## a-InGaZnO4 (low density, 4.75 g/cc), In atom (bonded to 5 O; to 6 O without the defect; 2.62 Å from the defect) at an O vacancy holding one H (charge -1; as H on metal; the missing O was bonded to 2 In, 1 Ga and 1 Zn; nearest metals Ga at 1.7 Å, Zn at 2.6 Å, In at 2.6 Å, In at 3.0 Å and Zn at 3.4 Å)
r2SCAN results
remark: not checked against measurements; a learned potential made the glass; it may ionize in a larger cell; metals trap two of the electrons, and in HSE06 such forms are almost never as stable as charge +1; includes a lasting rearrangement of the glass; without the cell's charged background, about 0.2 eV higher per unit of positive charge; with the core hole its sign may differ
initial-state indium 1s core-electron binding energy minus its mean value in the film without defects: -0.01 eV
initial-state In 1s core-level shift (CLS) from the same atom's binding energy in the pristine structure: 0.23 eV